We ran LDA on a (110)-oriented surface of CrTi$_2$Zn (P4/mmm) (d$_{slab}$ = 10.8 Å) and found that its density of states within about 0.2 eV of the Fermi energy is 1.292 states/eV per atom.
We ran BEEF-vdW on a (11$\bar{2}$0)-oriented surface of CoIr$_3$ (R$\bar{3}$m) (d$_{slab}$ = 4.0 Å) (remark: doubtful: it includes the strain energy of another functional's geometry) and found that its surface formation energy is 2.7 J/m².
We ran PBEsol on the (101) surface of Ti4RuPd (P4/mmm) (8.7 Å film) and found that its theoretical band gap is 0.0 eV.
When Ta substituting for Ga in Ga2S2Te (I41md) (1 in 16) is calculated with LDA (remark: doubtful: it includes the strain energy of another functional's geometry), the substitution energy is 2.2 eV.
When a (100)-oriented surface of Al$_2$O$_6$SrTi (C2/c) (d$_{slab}$ = 7.8 Å) is calculated with AM05, the ionization potential (IP) is 6.8 eV.
We ran r2SCAN on a neutral Au monovacancy in AgAs$_2$AuBa$_2$ (P$\bar{6}$m2) (24-atom cell, chemical potentials of the pure elements) and found that its ΔE$_f$ is 0.9 eV.
We ran MN15-L on a neutral Nb monovacancy in Nb$_2$O$_7$Sr$_2$ (C2/m) (supercell size: 33 atoms) (remark: doubtful: the run may have ended in a false, metastable or unconverged electronic or spin state) and found that its total spin magnetic moment of the cell is 1 μB and its max. atomic spin moment m$_s$ is 0.732 μB.
We ran PET-OMat-S (machine-learned potential) on YSc2Ni3 (P4/mmm) and found that its lowest zone-center optical phonon frequency (negative if imaginary) is 77.39 cm⁻¹.